Simulation summary

Crystal	Theory	Remark	Work function of the parted electrode [eV]
crystalline TaZrC2/HfSiO4, with 7 interfacial O atoms per nm²	r2SCAN	a learned potential made the glass	4.717
Ca3Cd/Al2O3	r2SCAN	a learned potential made the glass	2.799
largely disordered Ni3Zr/HfO2, with 7 interfacial O atoms per nm²	r2SCAN	a learned potential made the glass	4.195
crystalline Ti3ZrN4/ZrO2, with 4.5 interfacial O atoms per nm²	r2SCAN	a learned potential made the glass	5.611